Simulation summary

* orthorhombic GeSi7 (space group No. 25), +1.5% shear strain between [100] and [010]: GFN1-xTB (tight binding) (remark: doubtful: the gap is so narrow that the bands may be inverted) hole conductivity effective mass (directional harmonic mean) 0.295 m0
* rhombohedral In2Al3As5 (indium aluminum arsenide) (space group No. 160), +2% biaxial strain in the (0001) plane: GGA-PBE hole conductivity effective mass (directional harmonic mean) 0.150 m0
* orthorhombic Ba2TiSnO6 (barium titanium tin oxide) (space group No. 25), -1.6% uniaxial strain along [001]: r²SCAN (remark: doubtful) hole conductivity effective mass (directional harmonic mean) 1.145 m0
* orthorhombic perovskite BaTiO3, -2.4% biaxial strain in the (001) plane: GGA-PBEsol hole conductivity effective mass (directional harmonic mean) 1.221 m0, E_strain 17.77 meV per atom, half-trace of the in-plane stress tensor (compression negative) -9.366 GPa
* β-Li2SO4 (space group No. 14): GGA-PBEsol (remark: doubtful) hole conductivity effective mass (directional harmonic mean) 6.401 m0
* orthorhombic LaNbO4 (lanthanum niobium oxide) (space group No. 65): r²SCAN hole conductivity effective mass (directional harmonic mean) 1.310 m0
* Al3P2As (space group P3m1): r²SCAN hole conductivity effective mass (directional harmonic mean) 0.335 m0, G_Hill 49.30 GPa, isotropic Young's modulus in the Voigt–Reuss–Hill (VRH) scheme 124.0 GPa, second-order elastic constant C11 160.4 GPa, second-order elastic constant C12 52.87 GPa
* monoclinic GeSi5N8 (space group No. 6): PBE+D3(BJ) hole conductivity effective mass (directional harmonic mean) 1.051 m0
* SnSSe (space group Cc), +1.6% uniaxial strain along [010]: GLLB-SC (remark: doubtful) hole conductivity effective mass (directional harmonic mean) 0.700 m0
* monoclinic Mg2CdCaSe4 (magnesium cadmium calcium selenide) (space group No. 8), on the lattice of Mg2CdCaS4: GGA-PBEsol hole conductivity effective mass (directional harmonic mean) 0.477 m0
* scheelite HfGeO4, -1.5% uniaxial strain along [100]: RPBE hole conductivity effective mass (directional harmonic mean) 1.361 m0
* Ga2AlPAs2 (space group C2), +2.25% biaxial strain in the (001) plane: GGA-PBEsol hole conductivity effective mass (directional harmonic mean) 0.147 m0, E_strain 7.637 meV per atom, half-trace of the in-plane stress tensor (compression negative) 2.492 GPa
* inverse spinel MgGa2O4 (space group Imma): GLLB-SC hole conductivity effective mass (directional harmonic mean) 1.048 m0
* Pb2ZrSnO6 (space group Pmm2), +0.5% biaxial strain in the (001) plane: optB88-vdW (remark: doubtful) hole conductivity effective mass (directional harmonic mean) 0.712 m0
* cubic NaH (sodium hydride) (space group No. 225), +2.4% uniaxial strain along [001], other dimensions held: PBE+D3(BJ) (remark: doubtful) hole conductivity effective mass (directional harmonic mean) 1.482 m0
* GeZrO4 (space group P-4m2): LDA+U (remark: doubtful) hole conductivity effective mass (directional harmonic mean) 1.438 m0
* trigonal Ga2CS (space group No. 156): GGA-PBEsol hole conductivity effective mass (directional harmonic mean) 0.315 m0, G_Hill 54.82 GPa, isotropic Young's modulus in the Voigt–Reuss–Hill (VRH) scheme 138.3 GPa, second-order elastic constant C11 217.1 GPa, second-order elastic constant C12 70.94 GPa, second-order elastic constant C13 35.07 GPa
* rhombohedral PbCdSe2 (lead cadmium selenide) (space group No. 166): GGA-PBE hole conductivity effective mass (directional harmonic mean) 0.421 m0
* rhombohedral TiSi4C5 (space group No. 160): GFN1-xTB (tight binding) hole conductivity effective mass (directional harmonic mean) 1.284 m0, G_Hill 97.87 GPa, isotropic Young's modulus in the Voigt–Reuss–Hill (VRH) scheme 251.0 GPa, second-order elastic constant C11 367.3 GPa, second-order elastic constant C12 130.3 GPa
* orthorhombic Ba3ZrTi2O9 (barium zirconium titanium oxide) (space group No. 25), +3.38% shear strain between [100] and [010]: GGA-PBE (remark: doubtful) hole conductivity effective mass (directional harmonic mean) 1.370 m0
* tetragonal Ga4AlN5 (gallium aluminum nitride) (space group No. 119), -1.5% biaxial strain in the (100) plane: GGA-PBE hole conductivity effective mass (directional harmonic mean) 0.434 m0, E_strain 6.571 meV per atom, half-trace of the in-plane stress tensor (compression negative) -6.033 GPa
* trigonal Ga2AlP3 (gallium aluminum phosphide) (space group No. 156): r²SCAN hole conductivity effective mass (directional harmonic mean) 0.264 m0
* rhombohedral GaCdInO4 (gallium cadmium indium oxide) (space group No. 160): LDA hole conductivity effective mass (directional harmonic mean) 1.032 m0
* hexagonal Sc2LuAlO6 (scandium lutetium aluminum oxide) (space group No. 187): vdW-DF-cx hole conductivity effective mass (directional harmonic mean) 1.148 m0